First-principles data

Q: What does r²SCAN give for Ga₂PtRhTi₂ in P-6m2?
A: The unit-cell parameter a is 4.388 Å, the unit-cell edge length c is 5.336 Å, the mass density is 9.949 g/cc and the average nearest-neighbour interatomic distance is 2.555 Å.

Task: estimate the r²SCAN result for BaAlGaSe4 in Ama2.
Answer: unit-cell parameter a 11.48 Å, unit-cell parameter b 11.44 Å, unit-cell edge length c 6.251 Å, mass density 4.449 g/cc and average nearest-neighbour interatomic distance 2.540 Å